{"formula": "D023 TiAl₃", "xc": "optB88-vdW", "density of states within about 0.2 eV of the Fermi energy [states/eV per atom]": 0.337}
{"formula": "CoAl₄", "sg": "Ccce", "case": "at the lattice parameters of PdAl₄", "xc": "GGA-PBE", "density of states within about 0.2 eV of the Fermi energy [states/eV per atom]": 0.666}
{"formula": "Co₂Al", "sg": "P3̄m1", "xc": "LDA", "density of states within about 0.2 eV of the Fermi energy [states/eV per atom]": 1.281, "spin polarization near E_F [%]": -54.47, "maximum local spin moment [μB]": 1.573}
{"formula": "TaOS", "sg": "Cmmm", "case": "pressurized to 2 GPa", "xc": "GGA-PBE", "density of states within about 0.2 eV of the Fermi energy [states/eV per atom]": 0.500}
{"formula": "Ta4GeC3", "sg": "P-43m", "xc": "r²SCAN", "density of states within about 0.2 eV of the Fermi energy [states/eV per atom]": 0.337, "arithmetic mean of the Voigt and Reuss shear moduli [GPa]": 26.22, "E_VRH [GPa]": 75.04, "second-order elastic constant C11 [GPa]": 262.8, "second-order elastic constant C12 [GPa]": 141.3, "second-order elastic constant C44 [GPa]": 13.74}
{"formula": "WVS₄", "sg": "P6̄m2", "xc": "PBE+D3(BJ)", "density of states within about 0.2 eV of the Fermi energy [states/eV per atom]": 0.312, "spin polarization near E_F [%]": -36.20, "maximum local spin moment [μB]": 0.678}
{"formula": "Y₆AuCd", "sg": "Pm3̄", "case": "pressurized to 6 GPa", "xc": "GGA-PBE", "density of states within about 0.2 eV of the Fermi energy [states/eV per atom]": 1.402}
{"formula": "tetragonal LaC2", "sg": "I4/mmm", "xc": "WC", "density of states within about 0.2 eV of the Fermi energy [states/eV per atom]": 0.326, "avg. Fermi velocity v_F [10⁵ m/s]": 7.584}
{"formula": "Ti₃Co₃Ge₂Si", "sg": "P6̄2m", "xc": "GGA-PBEsol", "density of states within about 0.2 eV of the Fermi energy [states/eV per atom]": 0.847, "spin polarization near E_F [%]": 2.72, "maximum local spin moment [μB]": 0.071}
{"formula": "Cu₂NiSn", "sg": "F4̄3m", "case": "pressurized to 10 GPa", "xc": "r²SCAN", "density of states within about 0.2 eV of the Fermi energy [states/eV per atom]": 0.345, "avg. Fermi velocity v_F [10⁵ m/s]": 9.260}
{"formula": "HfMoN₂", "sg": "P6̄m2", "xc": "TPSS", "density of states within about 0.2 eV of the Fermi energy [states/eV per atom]": 0.437, "avg. Fermi velocity v_F [10⁵ m/s]": 4.568}
{"formula": "Hf₄AlGeC₂", "sg": "P6̄m2", "xc": "AM05", "density of states within about 0.2 eV of the Fermi energy [states/eV per atom]": 0.359}
{"formula": "BaZr₃", "sg": "Fm3̄m", "xc": "GGA-PBE", "remark": "doubtful", "density of states within about 0.2 eV of the Fermi energy [states/eV per atom]": 1.497, "avg. Fermi velocity v_F [10⁵ m/s]": 2.262}
{"formula": "Nb2W3C2N3", "sg": "P-6m2", "case": "-2% biaxial strain in the (0001) plane", "xc": "GGA-PBEsol", "density of states within about 0.2 eV of the Fermi energy [states/eV per atom]": 0.288}
{"formula": "Ag₅CuGe₂", "sg": "Pmm2", "xc": "r²SCAN", "density of states within about 0.2 eV of the Fermi energy [states/eV per atom]": 0.260}
{"formula": "GeScSbTe₄", "sg": "R3m", "case": "ε_biax = -0.8% in the (0001) plane", "xc": "rev-vdW-DF2", "remark": "doubtful", "density of states within about 0.2 eV of the Fermi energy [states/eV per atom]": 0.085}
{"formula": "TlBiCr₂O₆", "sg": "Pmm2", "case": "at the lattice parameters of TlBiMo₂O₆", "xc": "GGA-PBEsol", "density of states within about 0.2 eV of the Fermi energy [states/eV per atom]": 0.480, "spin polarization near E_F [%]": 99.55, "maximum local spin moment [μB]": 2.076}
{"formula": "RhCoAl₂", "sg": "P4/mmm", "xc": "LDA (VWN)", "density of states within about 0.2 eV of the Fermi energy [states/eV per atom]": 0.419, "avg. Fermi velocity v_F [10⁵ m/s]": 3.222, "maximum local spin moment [μB]": 0.000}
{"formula": "Cr3FeSi4", "sg": "R3", "case": "+3.6% biaxial strain in the (0001) plane, other dimensions held", "xc": "GGA-PBE", "density of states within about 0.2 eV of the Fermi energy [states/eV per atom]": 0.796, "spin polarization near E_F [%]": -2.30, "maximum local spin moment [μB]": 1.013, "average in-plane stress (tensile positive) [GPa]": 14.09}
{"formula": "Hf2ZrNb2N5", "sg": "R3m", "case": "+3.6% uniaxial strain along [11-20]", "xc": "BLYP", "density of states within about 0.2 eV of the Fermi energy [states/eV per atom]": 0.343}
{"formula": "CuMg4As3", "sg": "P-6m2", "xc": "GGA-PBEsol", "density of states within about 0.2 eV of the Fermi energy [states/eV per atom]": 0.172}
{"formula": "MgCuO₂", "sg": "R3̄m", "xc": "GGA-PBE", "density of states within about 0.2 eV of the Fermi energy [states/eV per atom]": 0.799, "avg. Fermi velocity v_F [10⁵ m/s]": 1.315, "spin polarization near E_F [%]": -100, "maximum local spin moment [μB]": 0.598}
{"formula": "EuSnN₂", "sg": "P3m1", "case": "+1.6% (0001) biaxial strain, out-of-plane dimension fixed", "xc": "GGA-PBEsol", "remark": "doubtful: the average over energy may be far from the value at the Fermi level itself, and can even change the other way", "density of states within about 0.2 eV of the Fermi energy [states/eV per atom]": 1.097}
{"formula": "Ba₂BiNbO₆", "sg": "P4/mmm", "case": "pressurized to 8 GPa", "xc": "PW91", "density of states within about 0.2 eV of the Fermi energy [states/eV per atom]": 0.122}